* wurtzite ClLi, shear strain of +3% between the [0001] and [11-20] directions: DFT (LDA) calculated E<sub>g</sub> 5.74 eV [lab value: unstrained ClLi (rock salt, Fm-3m): band gap 9.4 eV (mostly low-temperature values)]
* orthorhombic AuBiNb<sub>2</sub>O<sub>6</sub> [Pmm2]: DFT-PBE calculated smallest valence-to-conduction band gap at the same k-point 0.789 eV
* trigonal AlCGaO [P3m1], uniaxially strained by +1.2% along [0001]: DFT-PBEsol DOS near E<sub>F</sub> (about ±0.2 eV) 0.086 states/eV per atom, strain energy 0.348 meV atom⁻¹, axial stress under uniaxial loading (tensile positive) 0.787 GPa
* monoclinic HNaO [P2<sub>1</sub>/m], (001)-plane biaxial strain: -1%: DFT-PBEsol strain energy 0.933 meV atom⁻¹, mean in-plane stress σ<sub>∥</sub> (positive = tensile) -1.141 GPa